At the r²SCAN level, an Au-on-Pt substitution in BaPtSi3 in I4mm, no. 107 (substitution level 1/5) shows an energy of substitution of 1.22 eV.